Formula & Symmetry & Case & Theory & Remark & Result & measured \\
\hline
MgSnF$_{6}$ (magnesium tin fluoride) & R$\bar{3}$ & (11$\bar{2}$0) slab, 10.6-Å-thick slab & PBEsol & - & calculated direct gap E$_{g}$,dir 4.696 eV & - \\
L12 Fe3Al & Pm-3m & - & r2SCAN & - & N(E) within ~0.4 eV of E$_{F}$ 0.457 states/eV per atom; spin polarization around the Fermi energy -44.83 %; max. atomic spin moment m$_{s}$ 2.536 Bohr magnetons & Fe3Al (Fm-3m): ordered moment = 2.14 μB (for Fe, Fe I site) \\
Sr-Pt-Ag-Ga compound SrPtAgGa$_{2}$ & Cmme & Au-on-Ag substitution, substitution level 1/6 & r²SCAN+rVV10 & - & N(E) within ~0.4 eV of E$_{F}$ 0.492 states/eV per atom & - \\
Ni-In compound NiIn$_{5}$ & I4/mcm & Ge-on-In substitution (10-fold site), substitution level 1/20 & HSE06 & doubtful & N(E) within ~0.4 eV of E$_{F}$ 0.274 states/eV per atom & - \\
La-Ir-Al compound La$_{2}$Ir$_{2}$Al$_{3}$ & C2/m & - & WC & - & N(E) within ~0.4 eV of E$_{F}$ 0.628 states/eV per atom & - \\
Zr-Pt-Pd compound ZrPtPd$_{4}$ & F$\bar{4}$3m & - & PBEsol & - & N(E) within ~0.4 eV of E$_{F}$ 0.664 states/eV per atom; VRH shear modulus G 80.81 GPa; polycrystalline Young's modulus (Hill) 214.2 GPa; elastic stiffness c11 299.9 GPa; elastic stiffness c12 157.1 GPa; elastic stiffness c44 87.77 GPa & - \\
Cr2FeGaN & P4/mmm & - & r2SCAN & doubtful: the cell may not be fully relaxed & N(E) within ~0.4 eV of E$_{F}$ 0.741 states/eV per atom; spin polarization around the Fermi energy -24.38 % & - \\
CsNa2TaS4 & I-42m & (100) surface, 7.2 Å film & r²SCAN+SOC & doubtful: it includes the strain energy of another functional's geometry & surface energy σ 0.22 J/m^2 & - \\
Nb$_{5}$Ge (niobium germanide) & Cmmm & - & r2SCAN & - & average volume per atom 17.5 Å3/atom & - \\
Hf9TiIn2 & P4/mmm & Zr substituting for Hf (site 2 of 4), 1 in 18 & MS-PBEl & - & N(E) within ~0.4 eV of E$_{F}$ 1.035 states/eV per atom & - \\
fluorite-type PtAl2 & Fm-3m & Mg substituting for Pt, 1 in 8 & LAK & - & N(E) within ~0.4 eV of E$_{F}$ 0.370 states/eV per atom & - \\
Cs$_{4}$Cu$_{2}$SbBi & Amm2 & Zn-on-Cu substitution, x_Zn = 12.5% & HSE06 & - & calculated largest spacing between adjacent energy levels near the Fermi level 0.850 eV; calculated electronic gap between occupied and empty levels 0.318 eV; net μ$_{spin}$ per cell 1 Bohr magnetons; max. atomic spin moment m$_{s}$ 0.082 Bohr magnetons & - \\